First-principles data

* Fe_3 on bare Si(100)-p(2×2) with tilted (buckled) dimers, lowest form found, unreacted with the surface: r2SCAN+rVV10 (remark: this method missed its lab check; may include a change of the surface itself; an atom lies within the surface; rests on an intact structure that is metastable against reacting with the surface; the flat form isn't level) formation energy per atom relative to the bulk metal 0.95 eV, binding energy per atom relative to free atoms (positive = bound) 3.94 eV